| Formula | System | Functional | Remark | Log10 of the uptake rate on O-covered Ru over that on SiOCH (150 °C) |
|---|---|---|---|---|
| Ru(0001), with a quarter layer of O in hcp hollows (2×2) versus methylated amorphous SiO2 (a model of SiOCH), with 2.8 Si-CH3 and 1.4 OH per nm² | initial uptake of tricarbonyl(2,3-dimethylbutadiene)ruthenium with no inhibitor, precursor partial pressure 10 Pa | transition-state theory on r2SCAN+rVV10 (no better than guessing on published processes) | this method missed its lab check on sticking probabilities; first steps on ideal surfaces, not a film's selectivity; one patch of a glass that a learned potential made; the slab may have a lower form; this approach missed its lab check on selectivity; uptake on O-covered Ru may be too high; uptake on SiOCH may be too low | 13.3 |